Within r2SCAN+rVV10, C16H10Cu3N7S3 (P1) is found to have an electron effective mass m* of 14.00 mₑ.
Within r2SCAN+rVV10, CsTl(SH)2 (I4/m) is found to have an electron effective mass m* of 0.33 mₑ.
Sr2Sc2O5 (P4/mmm, no. 123) was studied in r²SCAN, where its electron effective mass m* equals 0.79 mₑ.
Within r2SCAN+U, Ni2CoV2O8 (Cmce) is found to have an electron effective mass m* of 5.20 mₑ.
InAl2F9 (P321, no. 150) was studied in r²SCAN, where its electron effective mass m* equals 0.75 mₑ.
Within r²SCAN, Na3Ti2O2(PO4)2F (Fmm2) is found to have an electron effective mass m* of 4.00 mₑ.
PdAs2O6 (P-31m) was studied in r²SCAN, where its electron effective mass m* equals 3.10 mₑ.
Y2Cu2O5 (C2/m, no. 12) was studied in r²SCAN, where its electron effective mass m* equals 4.40 mₑ.
Within r2SCAN+U, vanadium dioxide (Pnma, no. 62) is found to have an electron effective mass m* of 1.50 mₑ.
RbDySnCl6 (P312, no. 149) was studied in r2SCAN+rVV10, where its electron effective mass m* equals 2.70 mₑ.
Within r2SCAN+rVV10, SrErInBr6 (P-31c) is found to have an electron effective mass m* of 1.20 mₑ.
Ba3Fe10SnO20 (C2/m, no. 12) was studied in r2SCAN+U, where its electron effective mass m* equals 36.00 mₑ.
Ba3Sr3Mo2N8 (P212121, no. 19) was studied in r²SCAN, where its electron effective mass m* equals 1.20 mₑ.
K2SnI2Cl2 (C2/m) was studied in r2SCAN+rVV10, where its electron effective mass m* equals 0.59 mₑ.
Ba2NpCl8 (C2/m) was studied in r2SCAN+rVV10, where its electron effective mass m* equals 15.00 mₑ.
C8H4ClNO2 (Pna21, no. 33) was studied in r2SCAN+rVV10, where its electron effective mass m* equals 2.60 mₑ.